Ti₂NbN₃ (space group Immm) / PET-OMat-S (machine-learned potential) / isotropic shear modulus μ (Hill approximation) 139.3 GPa / polycrystalline Young's modulus (Hill) 358.5 GPa
Sc₄AlInN₆ (space group C2/m) / GGA-PBE / isotropic shear modulus μ (Hill approximation) 127.6 GPa / polycrystalline Young's modulus (Hill) 314.5 GPa / highest phonon frequency at q = 0 for the cell used in the calculation 661.6 cm⁻¹ / ΔE_mix vs. P-3m1 Sc₂InN₃ and P-3m1 Sc₂AlN₃ 26.73 meV/atom / Hill-averaged Poisson ratio 0.232 / vL (polycrystal) 8.569 km s⁻¹